According to DFT-HSE06, Pt_S in free-standing monolayer 2H-MoS2 has an equilibrium charge state at midgap of 0.00 e and a lone stable charge state of 0.00 e. According to rev-vdW-DF2, Ir on W's site in free-standing monolayer 2H-WSe2 has an equilibrium charge state at midgap of 0.00 e. At the DFT-HSE06 level, N on S's site beside a vacancy of S across the layer in free-standing monolayer 2H-WS2 shows an equilibrium charge state at midgap of 0.00 e, a highest stable charge state of 1 e and a lower limit of the stable charge-state range of -1 e.